With rev-vdW-DF2, we obtain for Cl atom on the mixed Ni/Si-terminated NiSi(111) surface bearing 8.6 CO/nm² (slab cell with a surface area of 1.16 nm²) (remark: the surface itself rearranges; the layer rearranges into a higher form than its reference, and a lower one may exist) a d(Cl_ads–Si_surf), shortest of 2.10 Å.
With r2SCAN+rVV10, we obtain for a surface O atom (bonded to H and 3 Y; 0.6 Å below the adsorbate-free surface's top heavy atom) beside reacted EtSH (split into C2H5S (on Y) and H (on O)) on hydroxylated cubic bixbyite Y<sub>2</sub>O<sub>3</sub>(111) (3.1 bridging OH/nm²) (surface coverage 0.52 nm⁻²) (remark: other products may be lower) a r(O-H) of 0.96 Å, a shortest O-Y bond distance of 2.36 Å and a distance from O to its farthest bonded Y neighbor of 2.49 Å.